Simulation summary

Formula, Space group, Case, Theory, Remark, Result
quartz (O2Si), "P3_221, #154", "Ga_Si-Cu_i complex, charge +1, spin 1/2, about C1 symmetry, nucleus: O with 1 Si at 1.64 Å, 1 Cu at 1.85 Å and 1 Ga at 1.91 Å, 1.85 Å from the atom with the most spin", HSE06 hybrid DFT, -, isotropic ¹⁷O hyperfine constant A_iso -33.2 MHz; anisotropic ¹⁷O hyperfine coupling constant b (A∥ = a + 2b) -13.8 MHz; ¹⁷O NQCC 5.04 MHz; asymmetry parameter η 0.30; Voronoi spin population of the atom 0.074 electrons; PAW-sphere s spin population of the atom 0.004 electrons
HfO4Zr, "Pc, #7", "Sc_Hf-Ti_Hf complex, polar orthorhombic phase, Hf and Zr in alternate (001) planes, charge 0, spin 1/2, about C1 symmetry, nucleus: O with 1 Ti at 1.86 Å, 1 Zr at 2.26 Å and 1 Hf at 2.41 Å, 2.4 Å from the atom with the most spin", PBEsol on HSE06 geometries, "a lower, rearranged state exists", isotropic ¹⁷O hyperfine constant A_iso -16.6 MHz; anisotropic ¹⁷O hyperfine coupling constant b (A∥ = a + 2b) -32.7 MHz; Voronoi spin population of the atom 0.213 electrons
cubic O3Y2, -, "Sb_Y, charge -3, spin 1/2, on the Y site with 6 O at a mean 2.28 Å, about C2 symmetry, nucleus: O with 3 Y at 2.12 to 2.19 Å, 3.32 Å from the atom with the most spin, mean of 2 alike", DD-PBE0 on HSE06 geometries, this charge is never the stable one, isotropic ¹⁷O hyperfine constant A_iso -3.63 MHz; anisotropic ¹⁷O hyperfine coupling constant b (A∥ = a + 2b) -0.86 MHz; Voronoi spin population of the atom 0.008 electrons
argutite (GeO2), -, "N_O-Si_Ge complex, charge 0, spin 1/2, about C2v symmetry, nucleus: O with 3 Ge at 1.87 to 1.92 Å, 2.72 Å from the atom with the most spin, mean of 4 alike", PBEsol on HSE06 geometries, -, isotropic ¹⁷O hyperfine constant A_iso -4.52 MHz; anisotropic ¹⁷O hyperfine coupling constant b (A∥ = a + 2b) -3.93 MHz; ¹⁷O NQCC 7.53 MHz; Voronoi spin population of the atom 0.022 electrons
monoclinic HfO2, P21/c, "Ti on Hf's site next to Zr on Hf's site, charge -2, spin 1, about C1 symmetry, nucleus: O with 3 Hf at 2.09 to 2.18 Å and 1 Ti at 2.29 Å, 2.29 Å from the atom with the most spin", DD-PBE0 on HSE06 geometries, -, isotropic ¹⁷O hyperfine constant A_iso 1.66 MHz; anisotropic ¹⁷O hyperfine coupling constant b (A∥ = a + 2b) 0.48 MHz; ¹⁷O NQCC -0.59 MHz; Voronoi spin population of the atom 0.029 electrons
alpha-Al2O3, R-3c, "Ca on Al's site next to Cl on O's site, charge +1, spin 1/2, about C1 symmetry, nucleus: O with 4 Al at 1.84 to 1.98 Å, 2.76 Å from the atom with the most spin", DD-PBE0 on HSE06 geometries, -, isotropic ¹⁷O hyperfine constant A_iso -4.26 MHz; anisotropic ¹⁷O hyperfine coupling constant b (A∥ = a + 2b) -3.98 MHz; ¹⁷O NQCC 2.27 MHz; Voronoi spin population of the atom 0.021 electrons
GaInO4Zn, "P2/m, #10", "W_In-Zn_Ga complex, Ga and Zn ordered in rows, charge 0, spin 1, on the In site with 6 O at a mean 2.19 Å, about Cs symmetry, nucleus: O with 1 W at 2.03 Å, 1 Zn at 2.05 Å and 2 In at 2.19 to 2.24 Å, 2.03 Å from the atom with the most spin, mean of 2 alike", DD-PBE0 on HSE06 geometries, sensitive to the k-mesh, isotropic ¹⁷O hyperfine constant A_iso -1.06 MHz; anisotropic ¹⁷O hyperfine coupling constant b (A∥ = a + 2b) -2.64 MHz; ¹⁷O NQCC 0.72 MHz; Voronoi spin population of the atom 0.049 electrons
MgO, Fm-3m, "N on O's site next to Na on Mg's site, charge +3, spin 1/2, about C1 symmetry, nucleus: O with 1 N at 1.37 Å and 6 Mg at 2.18 to 2.47 Å, 1.37 Å from the atom with the most spin", r2SCAN on HSE06 geometries, in a test radical the isotropic part was over 25% off the all-electron value, isotropic ¹⁷O hyperfine constant A_iso -22.9 MHz; anisotropic ¹⁷O hyperfine coupling constant b (A∥ = a + 2b) -27.1 MHz
tetragonal SrTiO3, I4/mcm, "Tc on Ti's site, charge -1, spin 1, about C2h symmetry, nucleus: O with 2 Ti at 1.91 to 2.00 Å and 2 Sr at 2.65 to 2.71 Å, 4.42 Å from the atom with the most spin, mean of 4 alike", DD-PBE0 on HSE06 geometries, some of the distortion may be the host's own, isotropic ¹⁷O hyperfine constant A_iso -0.53 MHz; anisotropic ¹⁷O hyperfine coupling constant b (A∥ = a + 2b) -0.35 MHz; ¹⁷O NQCC -0.95 MHz; Voronoi spin population of the atom 0.002 electrons
monoclinic O2Zr, "P2_1/c, #14", "Cr_Zr, charge +1, spin 1/2, about C1 symmetry, nucleus: O with 1 Cr at 2.04 Å and 3 Zr at 2.19 to 2.34 Å, 2.04 Å from the atom with the most spin", PBEsol on HSE06 geometries, -, isotropic ¹⁷O hyperfine constant A_iso 0.45 MHz; anisotropic ¹⁷O hyperfine coupling constant b (A∥ = a + 2b) 3.03 MHz; ¹⁷O NQCC -2.54 MHz; Voronoi spin population of the atom 0.009 electrons
wurtzite OZn, "P6_3mc, #186", "Os_Zn, charge +3, spin 1/2, about Cs symmetry, nucleus: O with 1 Os at 1.85 Å and 3 Zn at 2.12 to 2.19 Å, 1.85 Å from the atom with the most spin, mean of 2 alike", HSE06 hybrid DFT, -, isotropic ¹⁷O hyperfine constant A_iso -1.96 MHz; anisotropic ¹⁷O hyperfine coupling constant b (A∥ = a + 2b) -6.02 MHz; ¹⁷O NQCC 6.23 MHz; asymmetry parameter η 0.66; Voronoi spin population of the atom 0.022 electrons; PAW-sphere p spin population of the atom 0.008 electrons
beta-Ga2O3, "C2/m, #12", "Hg_Ga, charge +1, spin 1, on the Ga site with 6 O at a mean 2.00 Å, about Cs symmetry, nucleus: O with 2 Ga at 1.83 Å and 1 Hg at 2.09 Å, 2.09 Å from the atom with the most spin", r2SCAN on HSE06 geometries, in a test radical the isotropic part was over 25% off the all-electron value, isotropic ¹⁷O hyperfine constant A_iso -36.7 MHz; anisotropic ¹⁷O hyperfine coupling constant b (A∥ = a + 2b) -14.2 MHz